- TaZnAl$_{2}$ (space group I4/mmm): r²SCAN crystallographic density D$_{x}$ 7.99 g cm⁻³, E$_{coh}$ per atom 4.38 eV atom⁻¹, D(E$_{F}$) 0.364 per eV per atom
- LaTcB (space group P4/nmm): PBEsol crystallographic density D$_{x}$ 8.12 g cm⁻³, D(E$_{F}$) 0.60 per eV per atom
- RuGaAl (space group P4/nmm): r²SCAN crystallographic density D$_{x}$ 7.91 g cm⁻³, energy relative to competing phases 45 meV atom⁻¹, E$_{coh}$ per atom 4.80 eV atom⁻¹, D(E$_{F}$) 0.07 per eV per atom
- Th$_{3}$Mg$_{2}$Si$_{3}$ (space group P6$_{3}$/mcm): r²SCAN crystallographic density D$_{x}$ 7.07 g cm⁻³, E$_{coh}$ per atom 4.81 eV atom⁻¹, D(E$_{F}$) 0.636 per eV per atom
- WOClF (space group Immm): r2SCAN+rVV10 crystallographic density D$_{x}$ 6.54 g cm⁻³, energy relative to competing phases 43 meV atom⁻¹, E$_{coh}$ per atom 5.34 eV atom⁻¹, D(E$_{F}$) 0.27 per eV per atom
- Ac$_{3}$RhIr$_{2}$Sn$_{3}$ (space group P-62m): r²SCAN crystallographic density D$_{x}$ 11.40 g cm⁻³, energy relative to competing phases 2 meV atom⁻¹, E$_{coh}$ per atom 5.22 eV atom⁻¹, D(E$_{F}$) 0.73 per eV per atom
- BaNb$_{2}$O$_{6}$ (space group Pbam): r²SCAN crystallographic density D$_{x}$ 5.57 g cm⁻³, E$_{coh}$ per atom 6.67 eV atom⁻¹ [expt.: BaNb2O6 (orthorhombic): density = 5.44 g/cm³ (298 K)]
- RbYbBr$_{3}$ (space group Pnma): r²SCAN crystallographic density D$_{x}$ 4.71 g cm⁻³, energy relative to competing phases -18 meV atom⁻¹, E$_{coh}$ per atom 3.50 eV atom⁻¹